LDA predicts that the (100) rutile GeO$_2$ surface (slab thickness = 11.1 Å) (remark: doubtful: it includes the strain energy of another functional's geometry) has a surface formation energy of 1.41 J m⁻².
GGA-PBE predicts that the (100) ZrRuNiSi$_2$ surface (space group I$\bar{4}$m2, tetragonal) (slab thickness = 7.7 Å) has a surface formation energy of 2.31 J m⁻².
AM05 gives the (010) PtPdGe$_2$ surface (space group Pmc2$_1$, orthorhombic) (slab thickness = 6.2 Å) (remark: doubtful: it includes the strain energy of another functional's geometry) a surface formation energy of 1.84 J m⁻².
CHGNet 0.3.0 (machine-learned potential) gives the (001) surface of VF2 (space group P42/mnm) (4.9 Å film) a surface formation energy of 0.79 J m⁻².
GGA-PBE predicts that the (110) Li$_2$AgCd surface (space group F$\bar{4}$3m, cubic) (slab thickness = 9.1 Å) (remark: doubtful: it includes the strain energy of another functional's geometry) has a surface formation energy of 0.75 J m⁻².
PW91 gives the (11$\bar{2}$0) ordered Hg$_{0.5}$Zn$_{0.5}$S$_{0.5}$Se$_{0.5}$ surface (space group P3m1, trigonal) (slab thickness = 8.0 Å) (remark: doubtful: it includes the strain energy of another functional's geometry) a surface formation energy of 0.06 J m⁻².
SevenNet-0 (machine-learned potential) gives the (100) ordered Ta$_{0.5}$Nb$_{0.5}$C surface (space group C2/m, monoclinic) (slab thickness = 6.3 Å) a surface formation energy of 2.79 J m⁻².
GGA-PBEsol gives the (11$\bar{2}$0) Ge$_2$SiC surface (space group P3m1, trigonal) (slab thickness = 8.8 Å) a surface formation energy of 0.71 J m⁻².
GGA-PBE predicts that the (111) cubic Ag$_2$O surface (space group Pn$\bar{3}$m, cubic) (slab thickness = 5.6 Å) has a surface formation energy of 0.49 J m⁻².
MACE-MPA-0 (machine-learned potential) predicts that the (010) ordered Hf$_{0.5}$Zr$_{0.5}$O$_2$ surface (space group Pc, monoclinic) (slab thickness = 15.2 Å) has a surface formation energy of 1.50 J m⁻².
GGA-PBE predicts that the (11-20) surface of Cd5SSe2Te2 (space group R3m) (6.7 Å film) has a surface formation energy of 0.24 J m⁻².
GGA-PBEsol predicts that the (010) ordered Ga$_{0.75}$Al$_{0.25}$P$_{0.25}$As$_{0.75}$ surface (space group Cm, monoclinic) (slab thickness = 7.9 Å) has a surface formation energy of 0.74 J m⁻².
vdW-DF predicts that the (001) clinopyroxene MgGeO$_3$ surface (slab thickness = 5.1 Å) (remark: doubtful: it includes the strain energy of another functional's geometry) has a surface formation energy of 1.27 J m⁻².
LDA predicts that the (001) ZrGe surface (space group Fm$\bar{3}$m, cubic) (slab thickness = 16.2 Å) (remark: doubtful: it includes the strain energy of another functional's geometry) has a surface formation energy of 1.17 J m⁻².
GGA-PBEsol predicts that the (11-20) surface of Al3P2As (space group P3m1) (3.9 Å film) has a surface formation energy of 0.75 J m⁻².
r²SCAN predicts that the (010) surface of Mo2GeSi3 (space group Amm2) (6.8 Å film) (remark: doubtful: it includes the strain energy of another functional's geometry) has a surface formation energy of 2.14 J m⁻².